Relaxed structures from a DFT study of these cases:
- Nb in place of one Ni atom 0.2 Å below the Al/Ni-terminated NiAl(110) surface
- Nb in place of one Ni atom 2.1 Å below the Al/Ni-terminated NiAl(110) surface
- Nb in place of one Ni atom 4.2 Å below the Al/Ni-terminated NiAl(110) surface

They can include metastable forms, forms that only their symmetry keeps from distorting, and reference structures, such as a clean host or a free molecule. Many lattices were held, and may come from another functional. Learned potentials proposed many of the starting structures, and made any amorphous part.

A slab (36 Al, 1 Nb and 35 Ni atoms), relaxed in rev-vdW-DF2 with the first 24 atoms held:
72
Lattice="8.6358 0 0 -2.8786 8.1419 0 0 0 23.7" pbc="T T F"
Ni 0 0 5.5
Al 6.237 0.678 5.5
Ni 3.838 1.357 5.5
Al 1.439 2.035 5.5
Ni -0.96 2.714 5.5
Al 5.277 3.392 5.5
Ni 2.879 4.071 5.5
Al 0.48 4.75 5.5
Ni -1.919 5.428 5.5
Al 4.318 6.106 5.5
Ni 1.919 6.785 5.5
Al -0.48 7.463 5.5
Al 4.318 0 7.535
Ni 1.919 0.678 7.535
Al -0.48 1.357 7.535
Ni 5.757 2.035 7.535
Al 3.358 2.714 7.535
Ni 0.959 3.392 7.535
Al -1.439 4.071 7.535
Ni 4.798 4.75 7.535
Al 2.399 5.428 7.535
Ni 0 6.106 7.535
Al -2.399 6.785 7.535
Ni 3.838 7.463 7.535
Al 6.24 0.672 9.563
Ni 3.84 1.356 9.563
Al 1.439 2.035 9.576
Ni 7.674 2.715 9.563
Al 5.274 3.399 9.563
Ni 2.871 4.075 9.564
Al 0.478 4.747 9.572
Ni -1.921 5.432 9.561
Al 4.318 6.106 9.567
Ni 1.921 6.781 9.561
Al -0.478 7.465 9.572
Ni -2.871 8.137 9.564
Ni 1.927 0.67 11.628
Al -0.476 1.354 11.589
Ni 5.757 2.035 11.572
Al 3.354 2.717 11.589
Ni 0.951 3.401 11.628
Al -1.437 4.081 11.605
Ni 4.809 4.762 11.606
Al 2.394 5.431 11.613
Ni 0 6.106 11.605
Al -2.394 6.781 11.613
Ni 3.827 7.451 11.606
Al 1.437 8.132 11.605
Ni 8.622 0.01 13.607
Al 6.225 0.676 13.597
Ni 3.837 1.375 13.598
Ni 7.678 2.696 13.598
Al 5.29 3.395 13.597
Ni 2.893 4.061 13.607
Al 4.318 6.106 13.645
Al 1.44 2.035 13.658
Al 0.481 4.75 13.663
Ni -1.903 5.436 13.68
Ni 1.903 6.777 13.68
Al -0.481 7.463 13.663
Ni 5.757 2.035 15.508
Ni 1.906 0.673 15.61
Ni 0.973 3.399 15.61
Ni 4.848 4.701 15.552
Ni 3.787 7.512 15.552
Al -0.481 1.359 15.749
Al 3.36 2.712 15.75
Al 4.357 0.133 15.818
Al 7.157 3.938 15.818
Al 2.546 5.379 15.807
Al 6.09 6.835 15.806
Nb 0 6.106 15.996

A slab (36 Al, 1 Nb and 35 Ni atoms), relaxed in rev-vdW-DF2 with the first 24 atoms held:
72
Lattice="8.6358 0 0 -2.8786 8.1419 0 0 0 23.7" pbc="T T F"
Ni 0 0 5.5
Al 6.237 0.678 5.5
Ni 3.838 1.357 5.5
Al 1.439 2.035 5.5
Ni -0.96 2.714 5.5
Al 5.277 3.392 5.5
Ni 2.879 4.071 5.5
Al 0.48 4.75 5.5
Ni -1.919 5.428 5.5
Al 4.318 6.106 5.5
Ni 1.919 6.785 5.5
Al -0.48 7.463 5.5
Al 4.318 0 7.535
Ni 1.919 0.678 7.535
Al -0.48 1.357 7.535
Ni 5.757 2.035 7.535
Al 3.358 2.714 7.535
Ni 0.959 3.392 7.535
Al -1.439 4.071 7.535
Ni 4.798 4.75 7.535
Al 2.399 5.428 7.535
Ni 0 6.106 7.535
Al -2.399 6.785 7.535
Ni 3.838 7.463 7.535
Al 6.238 0.685 9.543
Al -0.478 7.458 9.549
Ni 0.002 0.002 9.563
Ni 3.832 1.364 9.572
Al 1.438 2.042 9.573
Ni -0.944 2.72 9.576
Al 5.278 3.396 9.57
Ni 2.879 4.071 9.565
Al 0.481 4.748 9.572
Ni 6.706 5.423 9.577
Al 4.323 6.101 9.571
Ni 1.927 6.779 9.571
Al 4.317 0 11.61
Ni 1.922 0.648 11.568
Al -0.475 1.357 11.598
Ni 5.769 2.013 11.566
Al 3.362 2.698 11.616
Al -1.44 4.071 11.603
Ni 4.786 4.737 11.647
Al 2.396 5.447 11.614
Ni -0.006 6.124 11.575
Al 6.234 6.786 11.599
Ni 3.837 7.502 11.558
Ni 0.97 3.407 11.652
Al 1.392 1.921 13.619
Al 5.401 3.336 13.627
Al 0.342 4.793 13.641
Al 4.35 6.229 13.603
Ni 8.625 0.002 13.66
Al 6.228 0.673 13.651
Ni 3.838 1.332 13.66
Ni -0.935 2.68 13.653
Ni 6.671 5.452 13.656
Ni 1.889 6.799 13.66
Al -0.497 7.462 13.652
Nb 2.88 4.075 13.955
Ni 1.895 0.681 15.609
Ni 5.758 2.031 15.605
Ni 0.992 3.381 15.603
Ni 4.727 4.743 15.596
Ni -0.056 6.103 15.612
Ni 3.814 7.437 15.602
Al 8.135 1.336 15.816
Al 7.179 4.061 15.814
Al 6.208 6.793 15.815
Al 1.417 8.135 15.814
Al 3.405 2.547 16.135
Al 2.289 5.576 16.134

A slab (36 Al, 1 Nb and 35 Ni atoms), relaxed in rev-vdW-DF2 with the first 24 atoms held:
72
Lattice="8.6358 0 0 -2.8786 8.1419 0 0 0 23.7" pbc="T T F"
Ni 0 0 5.5
Al 6.237 0.678 5.5
Ni 3.838 1.357 5.5
Al 1.439 2.035 5.5
Ni -0.96 2.714 5.5
Al 5.277 3.392 5.5
Ni 2.879 4.071 5.5
Al 0.48 4.75 5.5
Ni -1.919 5.428 5.5
Al 4.318 6.106 5.5
Ni 1.919 6.785 5.5
Al -0.48 7.463 5.5
Al 4.318 0 7.535
Ni 1.919 0.678 7.535
Al -0.48 1.357 7.535
Ni 5.757 2.035 7.535
Al 3.358 2.714 7.535
Ni 0.959 3.392 7.535
Al -1.439 4.071 7.535
Ni 4.798 4.75 7.535
Al 2.399 5.428 7.535
Ni 0 6.106 7.535
Al -2.399 6.785 7.535
Ni 3.838 7.463 7.535
Al 5.299 3.337 9.531
Al 4.297 6.162 9.531
Ni 0.004 0.025 9.553
Al 6.237 0.678 9.595
Ni 3.834 1.332 9.553
Al 1.445 2.035 9.574
Ni -0.937 2.701 9.553
Ni 2.886 4.071 9.588
Al 0.48 4.749 9.57
Ni 6.71 5.428 9.588
Ni 1.896 6.797 9.553
Al -0.485 7.464 9.574
Al 4.313 0.001 11.63
Ni 1.919 0.679 11.648
Al -0.475 1.356 11.63
Al 3.32 2.617 11.637
Ni 0.968 3.368 11.626
Al -1.332 4.033 11.628
Al 2.292 5.466 11.628
Ni -0.008 6.131 11.626
Al -2.361 6.883 11.636
Ni 5.779 2.003 11.681
Nb 4.798 4.75 11.71
Ni 3.817 7.496 11.682
Ni -0.002 0.032 13.702
Al 6.237 0.678 13.748
Ni 3.84 1.325 13.702
Al 1.446 2.042 13.693
Ni -0.946 2.698 13.689
Ni 2.883 4.08 13.695
Al 0.479 4.75 13.683
Ni 6.712 5.419 13.695
Ni 1.905 6.801 13.689
Al -0.487 7.457 13.693
Al 5.297 3.327 13.858
Al 4.297 6.172 13.858
Ni 1.919 0.678 15.621
Ni 0.968 3.407 15.612
Ni -0.01 6.092 15.612
Ni 5.767 1.988 15.725
Ni 4.797 4.749 15.733
Ni 3.828 7.511 15.725
Al -0.458 1.375 15.872
Al 3.346 2.705 15.852
Al -1.424 4.064 15.859
Al 2.382 5.435 15.859
Al -2.387 6.793 15.852
Al 1.417 8.124 15.872
